First-principles data

r2SCAN run on Al12CoMn (space group Amm2) finished: elastic stiffness constant C11 = 173 GPa, elastic stiffness constant C12 = 51.2 GPa, elastic stiffness constant C13 = 83.5 GPa, elastic stiffness constant C22 = 236 GPa, elastic stiffness constant C23 = 44.0 GPa, elastic stiffness constant C33 = 200 GPa
r2SCAN run on In5Sc6Ti (space group Cmmm) finished: elastic stiffness constant C11 = 148 GPa, elastic stiffness constant C12 = 14.8 GPa, elastic stiffness constant C13 = 68.7 GPa, elastic stiffness constant C22 = 143 GPa, elastic stiffness constant C23 = 61.1 GPa, elastic stiffness constant C33 = 90.0 GPa